{"compound": "FeCoIr6", "space_group": "P4/mmm, No. 123", "method": "r²SCAN", "nearest neighbours (Co–Ir) [Å]": 2.67, "nearest neighbours (Ir–Ir) [Å]": 2.67, "nearest neighbours (Fe–Ir) [Å]": 2.69}
{"compound": "C6H6AgBF4N4", "space_group": "Pc, No. 7", "method": "r2SCAN+rVV10", "bulk modulus [GPa]": 17}
{"compound": "La8As3PSe4", "space_group": "R-3m", "method": "r2SCAN+rVV10", "interband ε2 (0.5 eV)": 3.4, "interband ε2 (0.75 eV)": 1.5, "interband ε2 (1 eV)": 0.62, "interband ε2 (1.25 eV)": 0.34, "interband ε2 (1.5 eV)": 0.28, "interband ε2 (2 eV)": 0.95}
{"compound": "La3Pt2Cu4", "space_group": "C2/m", "method": "r²SCAN", "interband ε2 (3 eV)": 13, "interband ε2 (5 eV)": 6.4}
{"compound": "BaSr7Nb8O24", "space_group": "Pm-3m, No. 221", "method": "r²SCAN", "absorption of a small sphere in water (400 to 700 nm) [μm²/μm³]": 14, "absorption of a small sphere in water (700 to 1350 nm) [μm²/μm³]": 52}
{"compound": "Sc3Ru2Ag", "space_group": "P4/mmm", "method": "r²SCAN", "states at the Fermi level [per eV per atom]": 0.46}
{"compound": "Sc6SbS4", "space_group": "Cmcm, No. 63", "method": "r²SCAN", "electrons per atom (filled shells, S 3p)": 4.7, "band centre from the Fermi level (filled shells, S 3p) [eV]": -5.67}
{"compound": "KCe2Br8", "space_group": "P-1", "method": "r2SCAN+U", "calculated band gap [eV]": 0.0}